Relaxed structures from a DFT study of these cases:
- an O vacancy with added 2 F near the interface of amorphous HfO2 on monolayer WS2
- an O vacancy near the interface of amorphous HfO2 on monolayer WS2

They can include metastable forms and reference structures, such as a clean host or a free molecule. Learned potentials proposed many of the starting structures, and made any amorphous part.

A periodic cell (F2H8Hf46O95S32W16, charge +2), relaxed in r2SCAN+rVV10:
199
Lattice="12.6808 0 0 0 10.9819 0 0 0 19.6542" pbc="T T T"
S 1.602 1.669 1.418
S 11.099 1.668 1.436
S 12.678 4.403 1.427
S 1.603 7.142 1.442
S 11.093 7.132 1.414
S 0.028 9.903 1.394
S 3.199 9.899 1.429
S 9.519 9.915 1.42
S 4.763 1.677 1.467
S 7.911 1.674 1.451
S 3.199 4.422 1.478
S 6.341 4.408 1.481
S 9.505 4.389 1.467
S 7.905 7.133 1.463
S 4.756 7.158 1.497
S 6.351 9.916 1.468
W 11.123 8.98 2.947
W 0.013 0.744 2.977
W 3.168 0.748 3.001
W 6.34 0.756 3.027
W 9.509 0.754 2.982
W 1.587 3.503 2.986
W 4.765 3.492 3.04
W 7.923 3.492 3.024
W 11.099 3.488 3.007
W 0.002 6.234 2.985
W 3.174 6.242 3.037
W 6.335 6.236 3.043
W 9.509 6.235 2.996
W 1.598 8.982 2.978
W 4.771 8.985 3.015
W 7.934 8.982 2.995
S 1.576 1.686 4.51
S 11.098 7.163 4.517
S 0.018 9.891 4.515
S 3.182 9.887 4.528
S 9.55 9.884 4.5
S 11.094 1.641 4.55
S 4.744 1.653 4.589
S 7.938 1.657 4.576
S 0.003 4.411 4.552
S 3.164 4.405 4.586
S 6.349 4.407 4.603
S 9.522 4.412 4.574
S 1.573 7.161 4.563
S 4.759 7.164 4.602
S 7.941 7.161 4.574
S 6.363 9.898 4.578
F 2.121 0.24 6.449
H 9.018 10.004 6.748
H 11.087 7.349 7.149
H 9.032 3.331 7.226
O 11.796 10.529 7.274
F 2.66 2.392 7.375
O 12.043 2.466 7.409
H 6.223 5.358 7.439
O 12.014 7.414 7.408
O 9.061 10.729 7.376
O 6.66 6.223 7.535
Hf 10.671 1.105 7.638
O 3.547 6.477 7.603
O 1.452 4.676 7.667
O 5.235 3.777 7.785
O 4.203 9.621 7.865
O 8.93 2.693 7.952
Hf 2.98 0.321 8.229
O 5.037 0.969 8.234
O 1.818 9.502 8.158
Hf 3.498 4.611 8.287
O 10.883 4.878 8.367
Hf 0.928 2.849 8.538
O 7.462 8.89 8.499
Hf 12.543 9.18 8.466
Hf 12.645 5.745 8.613
Hf 6.469 2.483 8.692
Hf 3.177 8.025 8.73
Hf 5.865 10.106 8.883
O 1.057 0.978 9.209
O 1.209 7.321 9.165
O 7.389 0.593 9.268
Hf 7.103 6.952 9.279
O 10.582 8.735 9.438
O 10.425 0.598 9.505
O 9.005 6.325 9.47
Hf 8.991 9.962 9.451
O 7.372 4.274 9.563
O 5.207 7.954 9.635
O 2.835 3.135 9.67
Hf 9.494 4.293 9.66
O 0.431 4.166 9.969
O 3.614 5.48 10.159
O 3.077 10.961 10.287
O 0.322 9.596 10.421
O 12.04 6.444 10.496
O 5.821 2.445 10.55
O 11.012 3.092 10.635
O 5.709 10.463 10.815
O 2.972 8.145 10.866
O 8.327 8.452 10.883
Hf 10.086 7.249 10.995
O 8.452 2.559 11.062
O 6.442 6.115 11.12
Hf 1.109 0.403 11.185
Hf 0.772 7.811 11.232
O 8.774 10.842 11.347
Hf 10.219 1.466 11.39
O 10.118 5.231 11.446
Hf 4.55 6.816 11.385
Hf 6.994 0.979 11.469
Hf 2.84 3.931 11.509
Hf 6.755 4.067 11.583
Hf 12.056 4.595 11.728
Hf 3.944 10.046 11.86
O 1.403 5.362 12
O 1.692 2.208 12.108
O 11.97 0.667 12.242
O 11.523 8.165 12.177
O 4.789 4.251 12.303
O 5.18 8.488 12.52
O 1.983 10.174 12.526
Hf 8.158 9.213 12.804
O 9.169 7.308 13.036
O 4.448 0.507 13.06
O 6.738 2.359 13.074
O 8.079 4.596 13.086
O 1.396 7.804 13.094
O 3.66 6.476 13.237
O 7.052 10.804 13.23
O 9.717 1.609 13.358
O 12.195 3.474 13.423
O 9.858 9.746 13.572
O 2.695 3.93 13.716
O 12.08 6.046 13.673
Hf 1.696 5.991 14.044
Hf 10.963 7.861 14.103
Hf 11.095 0.272 14.193
Hf 1.237 2.497 14.173
Hf 8.436 2.936 14.323
O 5.926 5.891 14.267
Hf 7.962 6.206 14.44
Hf 4.956 7.701 14.388
Hf 1.522 9.374 14.425
Hf 5.781 0.807 14.472
Hf 4.549 4.401 14.496
O 7.109 8.25 14.455
O 12.162 9.496 14.618
O 1.63 0.461 14.719
O 3.474 9.027 14.889
O 4.696 2.432 15.173
Hf 11.466 4.697 15.218
O 9.9 6.095 15.183
O 12.358 1.676 15.406
O 0.842 4.478 15.36
O 1.308 7.448 15.433
O 10.086 3.19 15.519
O 7.422 1.71 15.569
O 7.724 4.448 15.567
O 3.317 5.692 15.553
O 5.624 10.221 15.72
O 10.095 0.463 15.876
O 9.816 8.65 15.943
O 2.182 2.516 16.154
O 11.898 6.497 16.428
O 5.163 7.723 16.422
O 7.761 6.859 16.535
Hf 7.011 8.831 16.625
O 5.201 4.418 16.67
O 1.564 9.593 16.699
Hf 1.199 0.644 16.768
Hf 3.813 9.43 16.901
Hf 11.136 2.02 17.087
Hf 4.148 2.382 17.14
Hf 10.079 7.04 17.144
O 11.736 4.024 17.214
Hf 1.141 3.912 17.329
Hf 0.744 7.654 17.29
O 7.99 10.46 17.252
O 3.261 0.456 17.363
Hf 7.106 5.001 17.371
Hf 10.172 10.11 17.422
O 11.986 0.054 17.483
Hf 7.665 1.497 17.529
Hf 3.711 5.901 17.499
O 1.532 5.846 17.921
O 2.99 7.833 17.875
O 5.726 1.496 17.974
O 11.527 8.384 17.996
O 0.463 2.149 18.072
O 3.158 3.908 18.123
O 7.738 3.377 18.217
O 5.575 9.359 18.209
O 9.661 1.22 18.264
O 9.092 5.595 18.288
O 8.879 8.436 18.323
H 5.778 10.251 18.536
H 9.48 4.761 18.58
O 5.584 6.063 18.576
H 5.734 6.977 18.854
H 8.72 8.171 19.233

A periodic cell (F2H8Hf46O95S32W16, charge +2), relaxed in r2SCAN+rVV10:
199
Lattice="12.6808 0 0 0 10.9819 0 0 0 19.6542" pbc="T T T"
S 1.283 1.478 1.435
S 4.46 1.483 1.443
S 12.374 4.215 1.446
S 1.288 6.95 1.433
S 10.793 6.956 1.433
S 2.885 9.711 1.411
S 12.386 9.724 1.409
S 7.628 1.488 1.452
S 10.796 1.49 1.474
S 2.873 4.22 1.468
S 6.046 4.221 1.455
S 9.213 4.212 1.474
S 4.45 6.961 1.465
S 7.622 6.962 1.45
S 6.052 9.726 1.467
S 9.218 9.746 1.457
W 2.867 0.556 2.989
W 6.039 0.571 3.011
W 9.207 0.578 3.017
W 12.387 0.558 2.999
W 1.279 3.306 3.005
W 4.462 3.306 3.011
W 7.622 3.312 3.017
W 10.799 3.313 3.031
W 2.87 6.048 3.014
W 12.382 6.05 2.997
W 6.038 6.052 3.014
W 9.205 6.056 3.006
W 1.288 8.79 2.965
W 4.46 8.793 2.994
W 7.625 8.798 3.002
W 10.816 8.797 2.975
S 1.28 1.478 4.534
S 10.796 6.974 4.542
S 2.87 9.687 4.506
S 9.229 9.697 4.527
S 12.401 9.697 4.527
S 4.447 1.473 4.554
S 7.619 1.482 4.581
S 10.797 1.469 4.585
S 2.873 4.218 4.572
S 6.039 4.228 4.577
S 9.208 4.235 4.583
S 12.39 4.232 4.574
S 1.285 6.973 4.552
S 4.458 6.971 4.571
S 7.625 6.975 4.567
S 6.042 9.713 4.569
F 2.657 0.35 6.387
H 9.043 10.056 6.756
H 11.187 7.442 7.097
H 9.072 3.398 7.234
O 11.901 10.622 7.264
F 2.702 2.508 7.387
O 12.109 2.528 7.395
O 12.108 7.501 7.38
O 9.156 10.768 7.392
H 6.291 5.412 7.47
Hf 10.738 1.166 7.623
O 6.741 6.272 7.561
O 1.521 4.77 7.689
O 3.622 6.551 7.666
O 5.316 3.846 7.837
O 4.307 9.713 7.932
O 8.98 2.758 7.96
O 1.907 9.64 8.123
Hf 3.108 0.451 8.278
O 5.15 1.054 8.281
Hf 3.573 4.673 8.331
O 10.975 4.951 8.378
Hf 0.974 2.94 8.545
O 7.561 8.942 8.526
Hf 12.646 9.267 8.454
Hf 0.043 5.844 8.624
Hf 6.581 2.558 8.716
Hf 3.25 8.138 8.735
Hf 5.974 10.168 8.922
O 1.161 1.071 9.214
O 1.271 7.452 9.155
O 7.494 0.652 9.296
Hf 7.198 6.997 9.303
O 10.689 8.795 9.449
O 10.512 0.667 9.503
O 9.106 6.393 9.488
Hf 9.097 10.017 9.466
O 7.471 4.356 9.592
O 2.904 3.19 9.695
Hf 9.595 4.359 9.68
O 5.307 8.017 9.653
O 0.504 4.261 9.97
O 3.725 5.508 10.211
O 3.174 0.064 10.34
O 0.403 9.698 10.411
O 12.153 6.524 10.528
O 5.936 2.508 10.576
O 11.118 3.153 10.645
O 3.056 8.22 10.856
O 8.43 8.511 10.905
O 5.799 10.531 10.851
Hf 10.19 7.313 11.012
O 8.56 2.623 11.07
Hf 1.214 0.482 11.189
O 6.528 6.175 11.152
Hf 0.853 7.929 11.241
Hf 10.326 1.524 11.395
Hf 4.641 6.907 11.377
O 8.885 10.898 11.367
Hf 7.109 1.037 11.485
Hf 2.969 3.969 11.549
O 10.224 5.296 11.454
Hf 6.859 4.126 11.613
Hf 12.165 4.659 11.748
Hf 4.035 10.123 11.906
O 1.511 5.367 12.033
O 1.795 2.261 12.137
O 11.619 8.25 12.197
O 12.07 0.729 12.256
O 4.908 4.248 12.357
O 5.26 8.553 12.546
O 2.052 10.212 12.529
Hf 8.259 9.264 12.824
O 4.521 0.577 13.11
O 6.856 2.402 13.098
O 8.195 4.643 13.106
O 9.274 7.361 13.055
O 1.495 7.844 13.097
O 3.76 6.516 13.221
O 7.141 10.849 13.24
O 9.817 1.662 13.367
O 12.291 3.524 13.442
O 9.953 9.8 13.599
O 12.173 6.097 13.675
O 2.807 3.97 13.755
Hf 1.807 6.037 14.05
Hf 11.062 7.91 14.123
Hf 11.195 0.325 14.199
Hf 1.338 2.546 14.192
Hf 8.54 2.981 14.346
O 6.031 5.931 14.278
Hf 5.042 7.728 14.399
Hf 1.615 9.419 14.435
Hf 5.89 0.858 14.494
Hf 4.662 4.434 14.52
Hf 8.063 6.253 14.456
O 7.202 8.295 14.466
O 12.258 9.548 14.636
O 1.728 0.507 14.732
O 3.571 9.075 14.893
O 4.807 2.475 15.21
Hf 11.57 4.743 15.223
O 9.999 6.133 15.198
O 12.459 1.723 15.425
O 0.948 4.532 15.372
O 1.406 7.497 15.438
O 10.191 3.235 15.538
O 7.527 1.756 15.599
O 7.821 4.492 15.585
O 3.441 5.771 15.552
O 5.723 10.273 15.735
O 10.199 0.509 15.887
O 9.916 8.688 15.954
O 2.283 2.562 16.174
O 11.998 6.55 16.426
O 5.26 7.772 16.432
O 7.861 6.901 16.545
Hf 7.108 8.873 16.631
O 5.302 4.471 16.691
O 1.659 9.64 16.707
Hf 1.293 0.69 16.781
Hf 3.909 9.48 16.904
Hf 11.235 2.07 17.099
Hf 4.245 2.424 17.166
O 11.838 4.076 17.223
Hf 10.178 7.075 17.156
Hf 1.242 3.962 17.338
Hf 0.844 7.702 17.296
O 8.093 10.501 17.264
O 3.354 0.501 17.381
Hf 7.205 5.047 17.388
Hf 10.271 10.151 17.423
O 12.082 0.1 17.503
Hf 3.818 5.959 17.507
Hf 7.756 1.537 17.559
O 1.636 5.896 17.921
O 3.087 7.886 17.883
O 5.816 1.531 18.007
O 11.62 8.42 18.011
O 0.559 2.2 18.084
O 3.263 3.966 18.131
O 7.821 3.418 18.241
O 5.671 9.419 18.206
O 9.754 1.267 18.275
O 9.195 5.628 18.303
O 8.966 8.463 18.327
H 5.867 10.319 18.516
H 9.584 4.795 18.596
O 5.692 6.126 18.585
H 5.847 7.038 18.868
H 8.815 8.195 19.237

A periodic cell (F2H8Hf46O95S32W16), relaxed in r2SCAN+rVV10:
199
Lattice="12.6808 0 0 0 10.9819 0 0 0 19.6542" pbc="T T T"
S 1.317 1.839 1.434
S 12.388 4.563 1.445
S 1.307 7.318 1.415
S 10.809 7.288 1.426
S 2.911 10.081 1.423
S 9.232 10.085 1.423
S 12.417 10.08 1.393
S 4.483 1.842 1.454
S 7.642 1.835 1.465
S 10.819 1.848 1.467
S 9.235 4.544 1.5
S 2.909 4.586 1.45
S 6.076 4.554 1.482
S 4.487 7.334 1.454
S 7.64 7.296 1.453
S 6.064 10.092 1.464
W 2.894 0.923 3.005
W 6.061 0.921 3.031
W 9.231 0.915 3.01
W 12.411 0.91 2.993
W 1.31 3.674 2.998
W 4.478 3.662 3.029
W 2.897 6.422 2.997
W 6.059 6.402 3.025
W 9.23 6.396 3.021
W 12.409 6.404 2.994
W 7.645 9.143 2.992
W 10.838 9.143 2.954
W 1.316 9.154 2.967
W 4.481 9.16 3.009
W 7.648 3.65 3.053
W 10.827 3.656 3.055
S 1.298 1.849 4.535
S 10.822 7.333 4.542
S 9.252 10.031 4.506
S 12.42 10.046 4.519
S 4.467 1.827 4.589
S 7.649 1.812 4.606
S 10.819 1.789 4.598
S 2.889 4.609 4.563
S 6.052 4.583 4.602
S 9.236 4.58 4.616
S 12.424 4.593 4.586
S 1.313 7.336 4.552
S 4.473 7.334 4.577
S 7.645 7.328 4.578
S 2.884 10.068 4.559
S 6.07 10.058 4.582
H 9.054 10.049 6.718
F 1.904 1.003 7.024
F 3.015 3.007 6.956
H 11.259 7.265 7.005
H 9.061 3.263 7.245
O 12.15 2.472 7.434
H 6.42 5.276 7.448
O 12.129 7.322 7.42
O 11.951 10.522 7.371
O 9.215 10.682 7.425
O 3.672 6.477 7.503
O 6.787 6.171 7.569
Hf 10.806 1.084 7.656
O 1.525 4.721 7.695
O 5.472 3.768 7.782
O 4.311 9.545 7.92
O 8.983 2.648 7.994
Hf 3.681 4.593 8.129
O 1.938 9.485 8.087
O 5.126 0.899 8.271
Hf 1.227 2.732 8.257
Hf 3.115 0.191 8.4
O 10.982 4.785 8.425
O 7.575 8.834 8.513
Hf 12.653 9.086 8.475
Hf 0.056 5.652 8.633
Hf 6.6 2.429 8.698
Hf 3.279 7.923 8.729
Hf 5.987 10.033 8.912
O 1.296 7.289 9.151
O 7.484 0.518 9.289
Hf 7.205 6.904 9.305
O 1.15 1.048 9.373
O 10.502 0.566 9.523
O 3.058 3.008 9.473
O 9.106 6.26 9.498
O 10.702 8.677 9.457
Hf 9.115 9.911 9.454
O 7.463 4.227 9.605
O 5.293 7.856 9.639
Hf 9.579 4.231 9.695
O 0.716 4.017 10.008
O 3.624 5.459 10.044
O 0.449 9.523 10.411
O 3.17 10.892 10.356
O 12.145 6.36 10.507
O 5.92 2.381 10.554
O 11.12 3.039 10.638
O 5.796 10.392 10.839
O 3.064 8.056 10.887
O 8.435 8.396 10.886
Hf 10.19 7.185 11.008
O 8.544 2.496 11.068
O 6.54 6.071 11.137
Hf 1.152 0.351 11.233
Hf 0.883 7.725 11.243
Hf 2.757 3.869 11.297
Hf 10.302 1.423 11.393
Hf 4.609 6.651 11.395
O 8.865 10.786 11.357
Hf 7.082 0.923 11.477
O 10.23 5.169 11.472
Hf 6.801 4.022 11.583
Hf 12.172 4.515 11.685
Hf 4.036 9.928 11.905
O 1.482 5.399 11.965
O 1.782 2.153 12.092
O 4.791 4.318 12.166
O 11.626 8.107 12.178
O 12.04 0.61 12.261
O 5.284 8.378 12.491
O 2.082 10.101 12.548
Hf 8.248 9.162 12.801
O 9.264 7.255 13.031
O 4.542 0.406 13.084
O 6.786 2.328 13.071
O 8.158 4.543 13.071
O 1.475 7.762 13.112
O 7.154 10.766 13.246
O 3.734 6.439 13.278
O 9.794 1.559 13.363
O 12.304 3.438 13.402
O 2.746 3.91 13.627
O 9.948 9.69 13.565
O 12.18 6.01 13.696
Hf 1.765 5.94 14.04
Hf 11.053 7.81 14.108
Hf 11.175 0.22 14.204
Hf 1.332 2.463 14.161
O 6.007 5.824 14.228
Hf 8.515 2.894 14.319
Hf 4.585 4.367 14.433
Hf 8.048 6.153 14.431
Hf 5.056 7.65 14.376
O 7.199 8.194 14.442
Hf 1.608 9.322 14.438
Hf 5.866 0.762 14.485
O 12.245 9.447 14.621
O 1.708 0.419 14.703
O 3.573 8.987 14.865
O 4.762 2.403 15.125
Hf 11.549 4.655 15.217
O 9.988 6.055 15.175
O 12.435 1.637 15.381
O 0.924 4.423 15.352
O 1.403 7.397 15.445
O 10.169 3.15 15.498
O 7.506 1.67 15.567
O 7.815 4.409 15.555
O 3.372 5.593 15.554
O 5.716 10.166 15.717
O 10.166 0.417 15.866
O 9.896 8.603 15.936
O 2.269 2.479 16.128
O 11.985 6.445 16.434
O 5.245 7.667 16.397
O 7.844 6.811 16.518
O 5.285 4.371 16.645
Hf 7.099 8.774 16.633
Hf 1.289 0.604 16.749
O 1.654 9.552 16.691
Hf 3.907 9.383 16.887
Hf 11.219 1.972 17.076
Hf 4.239 2.36 17.112
Hf 10.17 7.003 17.147
O 11.82 3.976 17.201
O 8.07 10.412 17.235
O 3.355 0.415 17.315
Hf 1.227 3.868 17.32
Hf 0.834 7.609 17.302
O 12.071 0.008 17.446
Hf 7.184 4.958 17.363
Hf 10.254 10.069 17.423
Hf 7.744 1.45 17.534
Hf 3.793 5.849 17.496
O 3.071 7.784 17.841
O 5.801 1.465 17.934
O 1.614 5.797 17.915
O 0.546 2.1 18.036
O 11.611 8.35 17.976
O 3.241 3.86 18.103
O 9.746 1.168 18.24
O 7.826 3.333 18.184
O 9.17 5.547 18.247
O 5.667 9.26 18.195
O 8.962 8.394 18.315
O 5.655 6.017 18.547
H 9.549 4.75 18.635
H 5.876 10.098 18.633
H 5.798 6.878 18.963
H 8.798 8.164 19.236

A periodic cell (F2H8Hf46O95S32W16), relaxed in r2SCAN+rVV10:
199
Lattice="12.6808 0 0 0 10.9819 0 0 0 19.6542" pbc="T T T"
S 7.61 1.309 1.45
S 1.288 1.308 1.522
S 4.431 1.316 1.499
S 10.822 1.313 1.502
S 2.856 4.052 1.529
S 6.019 4.059 1.486
S 9.219 4.051 1.478
S 12.401 4.05 1.494
S 1.294 6.804 1.498
S 4.432 6.807 1.528
S 7.614 6.798 1.481
S 10.809 6.795 1.471
S 6.027 9.538 1.507
S 2.878 9.556 1.507
S 9.222 9.554 1.494
S 12.406 9.565 1.485
W 6.033 0.394 3.041
W 9.197 0.404 3.022
W 7.619 3.138 3.025
W 9.208 5.889 3.032
W 7.62 8.625 3.046
W 10.822 8.628 3.031
W 2.868 0.395 3.084
W 12.39 0.389 3.083
W 1.283 3.136 3.093
W 4.453 3.142 3.074
W 10.799 3.152 3.051
W 2.864 5.884 3.082
W 6.039 5.885 3.062
W 12.387 5.886 3.053
W 1.292 8.631 3.06
W 4.453 8.634 3.082
S 4.467 1.308 4.633
S 7.614 1.305 4.577
S 10.75 1.315 4.599
S 6.056 4.052 4.618
S 9.199 4.063 4.598
S 12.37 4.072 4.628
S 1.28 6.801 4.632
S 4.46 6.796 4.645
S 7.634 6.803 4.608
S 10.788 6.801 4.596
S 2.866 9.539 4.644
S 9.224 9.536 4.566
S 12.39 9.529 4.614
S 6.053 9.553 4.63
S 1.284 1.301 4.656
S 2.875 4.06 4.651
H 9.099 9.955 6.769
F 12.166 2.176 6.94
H 8.286 3.222 6.869
H 11.534 7.402 6.892
O 11.523 10.71 7.159
F 2.843 2.435 7.271
O 8.043 2.397 7.315
H 6.003 5.466 7.402
O 12.327 7.637 7.388
O 8.875 10.672 7.377
Hf 10.256 1.233 7.477
O 6.564 6.265 7.467
O 1.2 4.434 7.659
O 5.061 4.015 7.856
O 4.143 9.911 7.896
O 1.75 10.132 7.979
O 2.744 6.489 8.075
O 5.084 1.129 8.272
O 10.372 3.037 8.33
Hf 12.479 9.554 8.381
Hf 2.98 0.781 8.454
Hf 6.36 2.681 8.539
Hf 3.185 4.38 8.473
O 7.471 8.868 8.605
Hf 12.524 3.255 8.687
O 11.469 5.163 8.675
Hf 0.52 6.151 8.714
Hf 3.07 8.369 8.698
Hf 5.897 10.168 8.829
O 0.966 1.59 9.241
Hf 7.157 6.876 9.202
O 7.426 0.568 9.32
O 1.125 8.05 9.268
O 10.369 0.66 9.412
O 9.144 6.455 9.386
O 5.146 7.98 9.44
O 10.68 8.817 9.402
O 7.521 4.47 9.464
Hf 9.023 9.999 9.478
Hf 9.668 4.44 9.649
O 3.262 2.929 9.841
O 0.951 4.47 10.063
O 3.667 5.426 10.302
O 0.177 10.125 10.318
O 2.999 0.232 10.362
O 6.059 2.573 10.521
O 11.525 3.142 10.633
O 12.415 6.699 10.674
O 5.585 10.581 10.737
O 3.034 8.405 10.779
Hf 10.291 7.353 10.941
O 8.517 8.539 10.935
O 8.774 2.876 10.959
Hf 1.078 0.794 11.117
O 6.441 6.206 11.062
Hf 4.552 6.99 11.237
Hf 10.325 1.61 11.294
Hf 0.772 8.438 11.309
O 8.873 0 11.365
Hf 7.021 0.985 11.362
O 10.379 5.346 11.36
Hf 6.923 4.162 11.543
Hf 3.095 3.921 11.628
Hf 12.383 4.799 11.756
Hf 3.911 10.221 11.921
O 1.793 2.355 12.226
O 1.626 5.278 12.245
O 11.564 8.467 12.18
O 12.028 0.86 12.266
O 5.036 4.171 12.426
O 1.837 10.25 12.411
O 5.157 8.636 12.459
Hf 8.314 9.316 12.815
O 6.992 2.373 12.981
O 8.228 4.714 13.049
O 9.336 7.402 13.041
O 4.47 0.689 13.067
O 3.811 6.543 13.137
O 1.54 7.909 13.064
O 7.006 10.788 13.094
O 9.825 1.74 13.28
O 12.315 3.633 13.478
O 9.939 9.907 13.638
O 12.186 6.216 13.663
O 2.942 3.959 13.847
Hf 1.905 6.128 14.069
Hf 11.071 7.983 14.132
Hf 11.199 0.436 14.167
Hf 1.367 2.65 14.234
O 6.075 6.02 14.233
Hf 8.579 3.039 14.29
Hf 5.057 7.785 14.312
Hf 5.927 0.914 14.421
Hf 8.097 6.315 14.422
O 7.223 8.353 14.407
Hf 1.603 9.497 14.425
Hf 4.76 4.483 14.539
O 12.261 9.647 14.601
O 1.764 0.576 14.716
O 3.582 9.159 14.806
O 4.88 2.507 15.218
Hf 11.61 4.814 15.193
O 10.023 6.182 15.199
O 12.487 1.786 15.423
O 1.009 4.621 15.378
O 1.391 7.599 15.423
O 7.56 1.794 15.52
O 10.216 3.299 15.493
O 7.806 4.543 15.522
O 3.533 5.916 15.513
O 5.745 10.359 15.666
O 10.215 0.6 15.862
O 9.968 8.729 15.915
O 2.303 2.618 16.196
O 12.027 6.606 16.434
O 5.278 7.872 16.355
O 7.884 6.961 16.499
Hf 7.112 8.926 16.593
O 5.331 4.535 16.669
O 1.678 9.712 16.683
Hf 1.311 0.757 16.776
Hf 3.934 9.549 16.845
Hf 11.249 2.134 17.091
Hf 4.28 2.473 17.159
O 11.864 4.134 17.192
Hf 10.209 7.133 17.155
O 8.116 10.555 17.167
Hf 0.859 7.774 17.293
O 3.385 0.558 17.353
Hf 1.266 4.025 17.353
Hf 7.245 5.106 17.354
Hf 10.288 10.218 17.385
O 12.098 0.16 17.472
Hf 7.786 1.583 17.5
Hf 3.848 6.035 17.493
O 3.118 7.961 17.831
O 1.669 5.971 17.894
O 5.856 1.591 17.979
O 11.633 8.493 17.987
O 0.571 2.258 18.078
O 7.878 3.464 18.148
O 3.297 4.045 18.096
O 5.686 9.504 18.141
O 9.764 1.304 18.24
O 9.201 5.69 18.275
O 8.972 8.537 18.267
O 5.729 6.174 18.53
H 5.871 10.389 18.495
H 9.571 4.889 18.666
H 5.9 6.994 19.009
H 8.847 8.401 19.211
